Computed values

crystal  theory  remark  result
amorphous Ta87La7Hf6 oxide  r2SCAN+rVV10  a learned potential made the glass  harmonic specific heat at 500 K 0.345 J g⁻¹ K⁻¹; harmonic specific heat at 600 K 0.358 J g⁻¹ K⁻¹
a-Hf0.48Sc0.23Al0.19La0.1O1.74  r2SCAN+rVV10  a learned potential made the glass  harmonic specific heat at 100 K 0.141 J g⁻¹ K⁻¹; harmonic specific heat at 150 K 0.217 J g⁻¹ K⁻¹; harmonic specific heat at 200 K 0.277 J g⁻¹ K⁻¹; harmonic specific heat at 250 K 0.323 J g⁻¹ K⁻¹; harmonic specific heat at 300 K 0.357 J g⁻¹ K⁻¹; harmonic specific heat at 400 K 0.400 J g⁻¹ K⁻¹
a-Zn0.56Si0.24In0.12Ga0.08O1.34  r2SCAN+rVV10  a learned potential made the glass  harmonic specific heat at 100 K 0.230 J g⁻¹ K⁻¹; harmonic specific heat at 150 K 0.329 J g⁻¹ K⁻¹; harmonic specific heat at 200 K 0.405 J g⁻¹ K⁻¹; harmonic specific heat at 250 K 0.464 J g⁻¹ K⁻¹; harmonic specific heat at 300 K 0.508 J g⁻¹ K⁻¹; harmonic specific heat at 400 K 0.569 J g⁻¹ K⁻¹
amorphous Ge30Se50Te20  r2SCAN+rVV10  a learned potential made the glass  harmonic specific heat at 100 K 0.201 J g⁻¹ K⁻¹; harmonic specific heat at 150 K 0.239 J g⁻¹ K⁻¹; harmonic specific heat at 200 K 0.257 J g⁻¹ K⁻¹; harmonic specific heat at 250 K 0.267 J g⁻¹ K⁻¹; harmonic specific heat at 300 K 0.273 J g⁻¹ K⁻¹; harmonic specific heat at 400 K 0.279 J g⁻¹ K⁻¹
a-In–Ga–Zn–O (16.7 at.% In, 16.7 at.% Ga, 8.3 at.% Zn and 58.3 at.% O)  r2SCAN+rVV10  a learned potential made the glass  harmonic specific heat at 500 K 0.494 J g⁻¹ K⁻¹; harmonic specific heat at 600 K 0.509 J g⁻¹ K⁻¹
amorphous Ge11Te89  r2SCAN+rVV10  a learned potential made the glass  harmonic specific heat at 500 K 0.203 J g⁻¹ K⁻¹; harmonic specific heat at 600 K 0.204 J g⁻¹ K⁻¹
a-Zr0.57Hf0.43O2  r2SCAN+rVV10  a learned potential made the glass  harmonic specific heat at 100 K 0.141 J g⁻¹ K⁻¹; harmonic specific heat at 150 K 0.217 J g⁻¹ K⁻¹; harmonic specific heat at 200 K 0.277 J g⁻¹ K⁻¹; harmonic specific heat at 250 K 0.321 J g⁻¹ K⁻¹; harmonic specific heat at 300 K 0.353 J g⁻¹ K⁻¹; harmonic specific heat at 400 K 0.394 J g⁻¹ K⁻¹
Ni0.74Si0.06B0.2 metallic glass  r²SCAN  a learned potential made the glass  harmonic specific heat at 500 K 0.496 J g⁻¹ K⁻¹; harmonic specific heat at 600 K 0.505 J g⁻¹ K⁻¹
a-Ge0.22As0.38Te0.4  r2SCAN+rVV10  a learned potential made the glass  harmonic specific heat at 500 K 0.257 J g⁻¹ K⁻¹; harmonic specific heat at 600 K 0.258 J g⁻¹ K⁻¹
a-Ga0.63Zn0.32Mg0.05O1.315  r2SCAN+rVV10  a learned potential made the glass  harmonic specific heat at 100 K 0.220 J g⁻¹ K⁻¹; harmonic specific heat at 150 K 0.321 J g⁻¹ K⁻¹; harmonic specific heat at 200 K 0.399 J g⁻¹ K⁻¹; harmonic specific heat at 250 K 0.458 J g⁻¹ K⁻¹; harmonic specific heat at 300 K 0.502 J g⁻¹ K⁻¹; harmonic specific heat at 400 K 0.559 J g⁻¹ K⁻¹
Fe0.6Co0.17P0.23 metallic glass  r²SCAN  a learned potential made the glass  harmonic specific heat at 100 K 0.248 J g⁻¹ K⁻¹; harmonic specific heat at 150 K 0.343 J g⁻¹ K⁻¹; harmonic specific heat at 200 K 0.395 J g⁻¹ K⁻¹; harmonic specific heat at 250 K 0.425 J g⁻¹ K⁻¹; harmonic specific heat at 300 K 0.443 J g⁻¹ K⁻¹; harmonic specific heat at 400 K 0.464 J g⁻¹ K⁻¹
a-Ge0.14Te0.34Se0.3S0.22  r2SCAN+rVV10  a learned potential made the glass  harmonic specific heat at 100 K 0.205 J g⁻¹ K⁻¹; harmonic specific heat at 150 K 0.241 J g⁻¹ K⁻¹; harmonic specific heat at 200 K 0.261 J g⁻¹ K⁻¹; harmonic specific heat at 250 K 0.272 J g⁻¹ K⁻¹; harmonic specific heat at 300 K 0.278 J g⁻¹ K⁻¹; harmonic specific heat at 400 K 0.286 J g⁻¹ K⁻¹
a-Zr0.63Al0.37O1.815  r2SCAN+rVV10  a learned potential made the glass  harmonic specific heat at 500 K 0.636 J g⁻¹ K⁻¹; harmonic specific heat at 600 K 0.661 J g⁻¹ K⁻¹
a-Ge0.3Sb0.15Te0.18Se0.37  r2SCAN+rVV10  a learned potential made the glass  harmonic specific heat at 100 K 0.202 J g⁻¹ K⁻¹; harmonic specific heat at 150 K 0.234 J g⁻¹ K⁻¹; harmonic specific heat at 200 K 0.248 J g⁻¹ K⁻¹; harmonic specific heat at 250 K 0.256 J g⁻¹ K⁻¹; harmonic specific heat at 300 K 0.260 J g⁻¹ K⁻¹; harmonic specific heat at 400 K 0.264 J g⁻¹ K⁻¹
a-Sb0.56Te0.44  r2SCAN+rVV10  a learned potential made the glass  harmonic specific heat at 500 K 0.199 J g⁻¹ K⁻¹; harmonic specific heat at 600 K 0.200 J g⁻¹ K⁻¹
Fe0.82Zr0.05P0.13 metallic glass  r²SCAN  a learned potential made the glass  harmonic specific heat at 500 K 0.445 J g⁻¹ K⁻¹; harmonic specific heat at 600 K 0.449 J g⁻¹ K⁻¹